Computed values

Compound  Symmetry  System  Theory  Remark  Result
amorphous SiO2 with 4.1 OH per nm²  -  band of the rock of CH3 bonded to Si (mixed with the antisymmetric Si-C stretch of CH3 bonded to Si; the 2nd highest in wavenumber of 3 such; 2 modes per cell) at the reacting site after the step O-H* + SiMe3(OEt) → O-SiMe3* + EtOH, 1.5 nm² cell  r²SCAN+rVV10  such values missed their lab check in r2SCAN+rVV10; one small patch, and a learned potential made the glass; the product may have lower forms  intensity-weighted band centre (harmonic) 769 1/cm; harmonic wavenumber after deuteration (H → D) 626 1/cm
diamond cubic Si  Fd-3m  B on Si's site next to interstitial Na, charge 0, C3v symmetry, local vibrational mode: the highest of 2  r2SCAN  -  ν_harm 681 1/cm; ω_harm (64-site cell, 1 k-point) 686 1/cm; harmonic vibrational frequency with the defect's ¹¹B replaced by ¹⁰B 710 1/cm; ω_harm (²⁸Si → ³⁰Si at one Si 2.07 Å from defect B) 679 1/cm